RbIrPO6 (space group P312) was studied in MACE-MPA-0 (machine-learned potential), where its heat of formation equals -1.5 eV per atom.